Simulation summary

orthorhombic GaO6Y3 [No. 36], at 8 gigapascals by HSE06+BSE => n_BSE(589 nm) 2.052
tetragonal O4SnTi [No. 141], lattice parameters set to HfSnO4 values by HSE06+BSE => n_BSE(589 nm) 2.239
BaZnBO3F [P-6], +2% biaxial strain in the (11-20) plane by HSE06+BSE => n_BSE(589 nm) 1.799
ringwoodite (Mg2O4Si), -2.4% equibiaxial strain in (001) by HSE06+BSE => n_BSE(589 nm) 1.757 [experimental value: unstrained Mg2O4Si (olivine): refractive index = 1.651 (at 589 nm, mean index)]
tetragonal AgGaGeS4 [No. 82] by HSE06+BSE => n_BSE(589 nm) 2.652
triclinic ordered BeBr1.5Cl0.5 [No. 1] by HSE06+BSE => n_BSE(589 nm) 1.859
rock salt MgSe [No. 225], under uniaxial strain of +3.6% in the [001] direction, other dimensions fixed by HSE06+BSE => n_BSE(589 nm) 2.820 [experimental value: unstrained MgSe (rock salt, Fm-3m): refractive index = 2.44 (at 589 nm)]
2H-CSi [No. 186], +1.5% biaxial strain in (11-20), no Poisson relaxation by HSE06+BSE => n_BSE(589 nm) 2.754 [experimental value: unstrained CSi (2H, P63mc): refractive index = 2.6686 (at 500 nm)]
ZnAlNO [Pmc21] by HSE06+BSE => n_BSE(589 nm) 2.122
Zn4AsPN6 [Cm], -1% biaxial strain in the (010) plane by HSE06+BSE => n_BSE(589 nm) 2.372
orthorhombic ordered Sc0.25Al0.75N [No. 38], under uniaxial strain of -0.8% in the [010] direction by HSE06+BSE => n_BSE(589 nm) 2.393
MgGa2HfO6 [R3] by HSE06+BSE => n_BSE(589 nm) 2.043
Mg2SSe [P3m1] by HSE06+BSE => n_BSE(589 nm) 2.321
trigonal AlCNSi [No. 156], -3% equibiaxial strain in (11-20) by HSE06+BSE => n_BSE(589 nm) 2.508
ZrO2 [Pca21] by HSE06+BSE => n_BSE(589 nm) 2.343 [experimental value: ZrO2 (phase not stated): refractive index = 2.1 (at 633 nm)]
rhombohedral N2SiZn [No. 166], under uniaxial strain of +1% in the [11-20] direction by HSE06+BSE => n_BSE(589 nm) 2.531 [experimental value: N2SiZn (Pna21): refractive index = 2.205 (film, at 676.4 nm, along c, TE max guided mode, assumed to be n_z)]
trigonal BeTe3Zn2 [No. 156], at 1 gigapascals by G0W0+BSE => n_BSE(589 nm) 3.062
AlGeO3 [P-31m] by G0W0+BSE => n_BSE(589 nm) 1.819
trigonal S2SeSr3 [No. 164] by HSE06+BSE => n_BSE(589 nm) 2.434
chalcopyrite Ga0.5Al0.5N by HSE06+BSE => n_BSE(589 nm) 2.250
orthorhombic O4Sc2Sr [No. 40], +0.5% equibiaxial strain in (010) by HSE06+BSE => n_BSE(589 nm) 1.949
cubic AlN [No. 216], under +1.2% shear between [001] and [110] by HSE06+BSE => n_BSE(589 nm) 2.274 [experimental value: unstrained AlN (P63mc): refractive index = 2.1]
Ge2N2O [Cmc21] by HSE06+BSE => n_BSE(589 nm) 2.062 [experimental value: Ge2N2O (phase not stated): refractive index = 1.8 (film, GeO2 layer nitrided by long ammonia anneal)]
rock salt CaO, under +3.6% shear between [110] and [001] by HSE06+BSE => n_BSE(589 nm) 2.057 [experimental value: unstrained CaO (Fm-3m): refractive index = 1.82]